Crystal, Space group, System, Method, Remark, ¹⁷⁷Hf principal hyperfine coupling constant (smallest in magnitude) [MHz], ¹⁷⁷Hf principal hyperfine coupling constant (middle by magnitude) [MHz], ¹⁷⁷Hf principal hyperfine coupling constant (largest in magnitude) [MHz]
o-hafnium oxide, No. 29, "Ti_Hf–H_i, charge -2, spin 1/2, about C1 symmetry, nucleus: Hf with 7 O at 2.05 to 2.22 Å, 3.4 Å from the atom with the most spin", DFT-HSE06, hardly checked against measurements for such a metal; the electron may be partly the host's own; the isotropic part lacks core polarization, 5.32, 5.63, 5.82
hafnium silicate, No. 141, "F_O–N_O, charge +1, spin 1/2, about Cs symmetry, nucleus: Hf with 6 O at 2.05 to 2.24 Å, 1 N at 2.19 Å and 1 F at 2.61 Å, 2.19 Å from the atom with the most spin", DFT-HSE06, the isotropic part lacks core polarization, -22.3, -23.4, -26.7
HfZrO4, Pc, "S on O's site, polar orthorhombic phase, Hf and Zr in alternate (001) planes, charge -1, spin 1/2, on the O site with 1 Hf and 2 Zr at a mean 2.11 Å, about C1 symmetry, nucleus: Hf with 7 O at 2.06 to 2.24 Å, 3.29 Å from the atom with the most spin", DFT-HSE06, hardly checked against measurements for such a metal; the isotropic part lacks core polarization, 14.2, 16.6, 16.9